Calculated properties

With HSE06, we obtain for ordered Ga0.25Al0.75As (P-43m, No. 215) (biaxial ε∥ = -1.5%, (001) plane) a calculated bandgap energy of 1.91 eV. In the lab, unstrained Ga0.25Al0.75As (alloy, F-43m) shows a band gap of 2.0 eV (300 K, indirect, Schottky barrier photoresponse).
With r2SCAN, we obtain for TiZr2Ag (Cmmm, No. 65) a volume of 20.1 Å3/atom.
Calculations on TiSiC2 (Pmn21, No. 31) with HSE06 yield a calculated bandgap energy of 1.78 eV.
Calculations on InSbO3 (R3m) with PBEsol yield an elastic tensor component C13 of 39.91 GPa, an elastic tensor component C33 of 94.48 GPa, an elastic tensor component C44 of 17.16 GPa, a Poisson's ratio (Voigt–Reuss–Hill average) of 0.356, a longitudinal sound speed in the polycrystalline material of 4.344 km/s and a shear sound speed (polycrystalline) of 2.053 km/s.